DFT results

* C20H20F6O4PS12 (space group P-1, no. 2), -0.75% [010] uniaxial strain: vdW-DF-cx near-Fermi-level density of states (DOS, window half-width ≈ 0.4 eV) 0.068 states/eV per atom
* intermetallic HgScAu (space group P-62m, no. 189): PBEsol V/N 19.5 Å3/atom
* lead zirconium oxide (Pb2ZrO4) (space group I4/mmm, no. 139): MS1 electron band mass 0.40 mₑ
* Sn2CuTe2F2 (space group P-4m2): SevenNet-l3i5 (machine-learned potential) V/N 22.1 Å3/atom
* cobalt zinc boride (Co3Zn2B2) (space group Cmmm, no. 65), AFM, alternating (100) planes: HISS (remark: doubtful: the cell isn't fully relaxed) V/N 10.2 Å3/atom
* intermetallic W3ReMn8 (space group P3m1, no. 156): PBEsol near-Fermi-level density of states (DOS, window half-width ≈ 0.4 eV) 1.147 states/eV per atom
* barium iridium oxide (Ba2IrO6) (space group Fm-3m, no. 225): PBEsol V/N 14.6 Å3/atom
* hafnium ruthenium silicide (HfRuSi) (space group P-62m, no. 189): WC near-Fermi-level density of states (DOS, window half-width ≈ 0.2 eV) 0.430 states/eV per atom
* manganese nickel germanide (MnNiGe4) (space group P4/mmm, no. 123): PBEsol+DMFT largest persistent d-electron local moment in the paramagnet 2.241 μB, largest instantaneous d-electron local moment 2.795 μB
* indium molybdenum oxide (In6MoO12) (space group R-3, no. 148): PBEsol electron band mass 0.27 mₑ
* BiCa5PO2 (space group Cm, no. 8): PBEsol+D3(BJ) calculated energy band gap 1.38 eV
* oxygen difluoride (OF2) (space group Pnma, no. 62): DD-r2SCANH calculated min. direct gap 10.21 eV
* ZnCd2S2Te (space group P3m1, no. 156), -0.75% [1-100] uniaxial strain: HSE06 calculated energy band gap 0.49 eV
* indium aluminum gallium selenide (In2AlGaSe6) (space group R3m, no. 160), -0.75% [11-20] uniaxial strain: r2SCAN+D3(BJ) calculated min. direct gap 1.007 eV
* intermetallic BaCuZn3 (space group Pm-3m, no. 221): SG4 bulk modulus 53 GPa
* intermetallic MnFeSn (space group Pnma, no. 62), (001)-plane biaxial strain: -2.4%: PBEsol lattice constant a 5.155 angstrom, b-axis length 4.061 angstrom, unit-cell parameter c 8.055 angstrom, density 9.040 g cm⁻³, average nearest-neighbour interatomic distance 2.572 angstrom, shortest bond length from Mn to its first coordination sphere 2.637 angstrom
* strontium chromium oxide (SrCr2O5) (space group P21/m, no. 11): LDA (remark: doubtful: it includes the strain energy of another functional's geometry) enthalpy of formation -2.54 eV atom⁻¹
* intermetallic SrPtCu4 (space group P-6m2, no. 187): PET-OMat-S (machine-learned potential) V/N 16.7 Å3/atom
* intermetallic TaIrCoCu (space group F-43m, no. 216): vdW-DF-cx V/N 13.5 Å3/atom
* Mo4Te5S3 (space group Cm, no. 8), +1.5% shear, axes [001] and [010]: rVV10 strain energy per atom 0.857 meV/atom, shear stress 0.776 GPa
* iron cobalt germanide (FeCo2Ge) (space group P4/mmm, no. 123), (001)-plane biaxial strain: +0.8%: PBEsol near-Fermi-level density of states (DOS, window half-width ≈ 0.2 eV) 0.757 states/eV per atom, ⟨vF⟩ 2.621 10⁵ m/s, spin polarisation near the Fermi level -52.18 %, largest local spin magnetic moment μ_spin 2.720 μB, magnetocrystalline anisotropy K per atom (K > 0 for an easy axis) -0.054 meV/atom, magnetocrystalline anisotropy energy per unit volume (positive values favor an easy axis) -0.762 MJ/m³
* HgCa2O2I2 (space group C2/m, no. 12): HSE06 calculated min. direct gap 3.703 eV, median optical excitation energy 7.269 eV
* Ga4In3P3Sb4 (space group R3m, no. 160), 4 GPa: r²SCAN volumetric change -6.053 %
* Sc2Cu4SiGeC2 (space group Amm2): PBEsol V/N 13.1 Å3/atom